DFT results

Formula; Space group; Method; Computed energy gap [eV]
Ge4SeS3; #6; HSE06@PBE; 1.38